B1 C3 Fe4 Y4 (I4mm, tetragonal) was studied in r²SCAN+rVV10, where its density of states within about 0.4 eV of the Fermi level equals 0.835 states/eV per atom and its energy of mixing from YFeB and YFeC in the P4/nmm structure equals 16.08 meV/atom.
O8 Ru3 Ti1 (Immm, orthorhombic) was studied in r²SCAN-L, where its density of states within about 0.4 eV of the Fermi level equals 0.625 states/eV per atom.
Sr3Ga2Se6 (I4/mmm) was studied in GGA-PBEsol, where its density of states within about 0.4 eV of the Fermi level equals 0.223 states/eV per atom, its shear modulus (Hill average) equals 8.65 GPa, its Young's modulus (Hill average) equals 24.45 GPa, its elastic constant C11 equals 64.59 GPa, its elastic constant C12 equals 57.31 GPa and its elastic constant C13 equals 24.48 GPa.
Within GGA-PBEsol, Al1 Au1 Ga4 Sb6 (P3m1, trigonal) is found to have a density of states within about 0.4 eV of the Fermi level of 0.262 states/eV per atom, a shear modulus (Hill average) of 18.19 GPa, a Young's modulus (Hill average) of 49.09 GPa, an elastic constant C11 of 82.50 GPa, an elastic constant C12 of 38.94 GPa and an elastic constant C13 of 39.03 GPa.
Within GGA-PBEsol, Mo2 W1 (Fmmm, orthorhombic) is found to have a density of states within about 0.4 eV of the Fermi level of 0.593 states/eV per atom and a highest zone-centre vibration of the computed cell of 267.9 cm⁻¹.
Within r²SCAN, P1 Y1 Zr1 (Fmmm, orthorhombic) is found to have a density of states within about 0.4 eV of the Fermi level of 0.771 states/eV per atom and a highest zone-centre vibration of the computed cell of 279.3 cm⁻¹.
Within PBEsol+SOC, NbAu (P4/mmm) is found to have a density of states within about 0.4 eV of the Fermi level of 0.884 states/eV per atom.
La2Lu3ZrGa4 (C222) was studied in r²SCAN, where its density of states within about 0.4 eV of the Fermi level equals 0.856 states/eV per atom, its shear modulus (Hill average) equals 36.14 GPa, its Young's modulus (Hill average) equals 91.46 GPa, its highest zone-centre vibration of the computed cell equals 213.3 cm⁻¹, its energy of mixing from LaLu2Ga2 and LaZr2Ga2 in the I4/mmm structure equals 21.39 meV/atom and its Poisson's ratio (Hill average) equals 0.265.
Within HSE, Bi1 In2 O2 (Fmmm, orthorhombic) is found to have a density of states within about 0.4 eV of the Fermi level of 0.247 states/eV per atom.
Al1 Au1 Zr1 (P-6m2, hexagonal) was studied in r²SCAN (remark: doubtful: the cell's symmetry or starting geometry may have kept it from a lower structure), where its density of states within about 0.4 eV of the Fermi level equals 0.552 states/eV per atom.
Within GGA-PBEsol, Ba4 P1 Pd1 (P2/m, monoclinic) is found to have a density of states within about 0.4 eV of the Fermi level of 0.788 states/eV per atom and a highest zone-centre vibration of the computed cell of 207.3 cm⁻¹.
Within rMS-RPBEl, Hf4 Nb4 Ni1 Pd3 (I4mm, tetragonal) is found to have a density of states within about 0.4 eV of the Fermi level of 0.779 states/eV per atom.
Ti1 Zn1 (Pmma, orthorhombic) (same cell size and shape as TiAl) was studied in GGA-PBEsol, where its density of states within about 0.4 eV of the Fermi level equals 1.008 states/eV per atom, its Drude plasma energy (mean over directions) equals 3.468 eV and its resistivity times mean free path, ρλ (mean over directions) equals 12.29 10⁻¹⁶ Ω m².
Within DFT-LDA, Mo3W3Pt2 (C2) is found to have a density of states within about 0.4 eV of the Fermi level of 0.809 states/eV per atom.
La2Rh4NiPtB2 (I4/mmm) was studied in DFT-LDA, where its density of states within about 0.4 eV of the Fermi level equals 0.229 states/eV per atom.
Within PBEsol+SOC, Fe4SbAs (Imma) is found to have a density of states within about 0.4 eV of the Fermi level of 0.847 states/eV per atom, a largest spin moment on one atom of 2.694 μB and a largest orbital moment on one atom, in size of 0.082 μB.
Within r²SCAN, YBC (P-6m2) is found to have a density of states within about 0.4 eV of the Fermi level of 0.127 states/eV per atom and a highest zone-centre vibration of the computed cell of 800.8 cm⁻¹.
Within r²SCAN+SOC, N6 Nb2 Ta3 Ti1 (R32, rhombohedral) is found to have a density of states within about 0.4 eV of the Fermi level of 0.275 states/eV per atom.
Al3 Co1 Cu3 Ni2 Zn3 (Cmm2, orthorhombic) was studied in GGA-PBEsol, where its density of states within about 0.4 eV of the Fermi level equals 0.441 states/eV per atom, its shear modulus (Hill average) equals 45.95 GPa, its Young's modulus (Hill average) equals 125.2 GPa, its highest zone-centre vibration of the computed cell equals 348.6 cm⁻¹, its energy of mixing from NiCuZnAl and CoCuZnAl in the P4mm structure equals 7.248 meV/atom and its Poisson's ratio (Hill average) equals 0.362.
Within mBEEF, Cu1 Fe1 S2 (C2, monoclinic) is found to have a density of states within about 0.4 eV of the Fermi level of 0.740 states/eV per atom.
Mo2 P3 V1 (R32, rhombohedral) was studied in vdW-DF-cx, where its density of states within about 0.4 eV of the Fermi level equals 0.518 states/eV per atom.
Cd1 Ge2 Pd1 Y1 (F222, orthorhombic) was studied in LAK, where its density of states within about 0.4 eV of the Fermi level equals 0.220 states/eV per atom.
V2Sn3S7Se3 (P3m1) was studied in PBEsol+SOC, where its density of states within about 0.4 eV of the Fermi level equals 0.394 states/eV per atom, its largest spin moment on one atom equals 1.256 μB and its largest orbital moment on one atom, in size equals 0.022 μB.
Within AM05, C1 N5 Nb6 (R32, rhombohedral) is found to have a density of states within about 0.4 eV of the Fermi level of 0.333 states/eV per atom.
Mo1 Ta2 W1 (P4/mmm, tetragonal) was studied in DFT-LDA, where its density of states within about 0.4 eV of the Fermi level equals 0.742 states/eV per atom.
Hf1 Pt2 S10 Ta2 (C2/m, monoclinic) was studied in rVV10, where its density of states within about 0.4 eV of the Fermi level equals 0.322 states/eV per atom, its shear modulus (Hill average) equals 26.54 GPa, its Young's modulus (Hill average) equals 66.55 GPa and its Poisson's ratio (Hill average) equals 0.254.
Within BEEF-vdW, Ag1 Li1 Pd6 Pt4 (I4/mmm, tetragonal) is found to have a density of states within about 0.4 eV of the Fermi level of 1.361 states/eV per atom.
Co2 Ge1 Zn1 (Cmmm, orthorhombic) was studied in HSE, where its density of states within about 0.4 eV of the Fermi level equals 0.370 states/eV per atom and its highest zone-centre vibration of the computed cell equals 287.8 cm⁻¹.
Nb5Rh (P2/m) was studied in HSE, where its density of states within about 0.4 eV of the Fermi level equals 0.652 states/eV per atom.
Within PBEsol+SOC, V2TiWS8 (Pmm2) is found to have a density of states within about 0.4 eV of the Fermi level of 0.503 states/eV per atom, a largest spin moment on one atom of 0.750 μB and a largest orbital moment on one atom, in size of 0.003 μB.
Within GGA-PBEsol, Ca3 Ga1 Zn2 (P4/mmm, tetragonal) is found to have a density of states within about 0.4 eV of the Fermi level of 0.585 states/eV per atom.
Within HSE03, Au6 Ca2 Li1 Mg3 (Cmmm, orthorhombic) is found to have a density of states within about 0.4 eV of the Fermi level of 0.310 states/eV per atom.